Calculated properties

Calculations on a 3C-Ag(110)/orthorhombic Ag2BaSnSe4(010) stack, lattice match 3 with r2SCAN+rVV10 (remark: this method failed a lab check: work of separation) yield a work of separation of 1.01 J/m². Calculations on a MgCu2-type HfMo2(110)/orthorhombic platinum silicide (101) stack, lattice match 2 with r2SCAN+rVV10 yield a work of separation of 4.30 J/m², a shortest distance across of 2.42 Å and a contact potential of -1.37 eV. With r2SCAN+rVV10, we obtain for an orthorhombic FeAl6(001)/orthorhombic bismuth oxysulfide (110) stack (remark: this method failed a lab check: work of separation) a work of separation of 2.28 J/m². Calculations on titanium(0001)/magnesium oxide (001) (rock salt type) with r2SCAN+rVV10 (remark: this method failed a lab check: a work of adhesion's change between two substrates) yield a work of separation of 1.31 J/m², a work of adhesion (at most twice the metal's surface energy) of 1.31 J/m² and a contact angle of 117 degrees. Calculations on rhenium(0001)/lanthanum aluminate (10−14) (rhombohedral perovskite type) with r2SCAN+rVV10 (remark: this method failed a lab check: a work of adhesion's change between two substrates) yield a work of separation of 1.48 J/m², a work of adhesion (at most twice the metal's surface energy) of 1.48 J/m² and a contact angle of 123 degrees. With r2SCAN+rVV10, we obtain for an orthorhombic ruthenium diboride (110)/tetragonal yttrium disilicide (103) stack a work of separation of 2.41 J/m², a shortest distance across of 2.02 Å and a contact potential of 0.998 eV. With r2SCAN+rVV10, we obtain for a trigonal CaO2H2(0001)/trigonal magnesium iodide (0001) stack a work of separation of 0.180 J/m², a shortest distance across of 2.61 Å and an interface dipole of 0.0161 eV. With r2SCAN+rVV10, we obtain for a B2 SmRh(110)/cubic cobalt monosilicide (110) stack a work of separation of 3.30 J/m², a shortest distance across of 2.31 Å and a contact potential of -1.72 eV. Calculations on a monoclinic strontium pyroborate (101)/orthorhombic scandium aluminate (001) stack with r2SCAN+rVV10 yield a work of separation of 1.24 J/m², a shortest distance across of 1.49 Å and an interface dipole of -4.10 eV. With r2SCAN+rVV10, we obtain for a tetragonal cadmium germanium arsenide (110)/cubic rubidium hexachlorostannate (110) stack a work of separation of 0.123 J/m², a shortest distance across of 3.24 Å and an interface dipole of 0.126 eV. With r2SCAN+rVV10, we obtain for platinum(111)/niobium pentoxide (100) (B-type pentoxide type) (remark: this method failed a lab check: a work of adhesion's change between two substrates) a work of separation of 0.870 J/m², a work of adhesion (at most twice the metal's surface energy) of 0.874 J/m² and a contact angle of 126 degrees. Calculations on a cubic LaPd3(100)/monoclinic Ag2SiS3(001) stack with r2SCAN+rVV10 (remark: this method failed a lab check: work of separation) yield a work of separation of 1.60 J/m². With r2SCAN+rVV10, we obtain for an orthorhombic lead(II) oxide (100)/indium monoselenide (0001) (P6_3/mmc) stack a work of separation of 0.296 J/m², a shortest distance across of 3.75 Å and an interface dipole of -0.213 eV. Calculations on a titanium disilicide (010) (Cmcm)/tetragonal barium triselenide (001) stack, lattice match 2 with r2SCAN+rVV10 (remark: this method failed a lab check: work of separation) yield a work of separation of 2.02 J/m². Calculations on an orthorhombic AlInN2(100) [wurtzite (11-20)]/hexagonal tungsten diselenide (0001) stack with r2SCAN+rVV10 yield a work of separation of 0.440 J/m², a shortest distance across of 3.05 Å and an interface dipole of 0.256 eV. Calculations on Ru(0001) on CaO(001) (rock salt structure) with r2SCAN+rVV10 (remark: this method failed a lab check: a work of adhesion's change between two substrates) yield a work of separation of 1.05 J/m², a work of adhesion (at most twice the metal's surface energy) of 1.05 J/m² and a contact angle of 132 degrees. With r2SCAN+rVV10, we obtain for a body-centered cubic lithium(100)/tetragonal TiAlN2(001) [rock salt (100)] stack a work of separation of 1.58 J/m², a shortest distance across of 2.01 Å and a contact potential of 1.36 eV. Calculations on a cubic silicon(110)/rhombohedral RbSmO2(10-14) stack with r2SCAN+rVV10 yield a work of separation of 1.18 J/m², a shortest distance across of 1.65 Å and an interface dipole of 3.48 eV. Calculations on a cubic CoGa(110)/monoclinic lutetium tantalate (010) stack with r2SCAN+rVV10 (remark: this method failed a lab check: work of separation) yield a work of separation of 0.369 J/m². Calculations on Pm-3m TaIr3(110) on Cmcm Pd3S(110) with r2SCAN+rVV10 yield a work of separation of 4.55 J/m², a shortest distance across of 2.37 Å and a contact potential of -0.917 eV. Calculations on P63mc BeO(11-20) on P-31m CdAs2O6(10-11) with r2SCAN+rVV10 yield a work of separation of 1.26 J/m², a shortest distance across of 1.63 Å and an interface dipole of -0.590 eV. Calculations on a t-HfO2(001)/orthorhombic perovskite barium titanate (100) stack with r2SCAN+rVV10 yield a work of separation of 1.65 J/m², a shortest distance across of 1.92 Å and an interface dipole of 0.704 eV. With r2SCAN+rVV10, we obtain for Pm-3m K3OI(110) on R-3 ZnPdF6(01-12) a work of separation of 1.24 J/m², a shortest distance across of 2.52 Å and an interface dipole of -5.68 eV. Calculations on an olivine-type beryllium aluminate (100)/NaCl-type lithium iodide (100) stack with r2SCAN+rVV10 yield a work of separation of 1.62 J/m², a shortest distance across of 1.92 Å and an interface dipole of -0.697 eV.